Li3Mn2Cr2O8 (space group P-1) was studied in r2SCAN+U, where its electron mass 20° off the [110] direction equals 1.4 m₀, its electron mass 20° off the [1−10] direction equals 2.7 m₀ and its electron effective mass at 8° from c* equals 4.1 m₀.
Sc4Pd2AgZn (space group R-3m) was studied in r²SCAN, where its product of resistivity and electron mean free path along the least favourable axis equals 12.6 ×10⁻¹⁶ Ω m².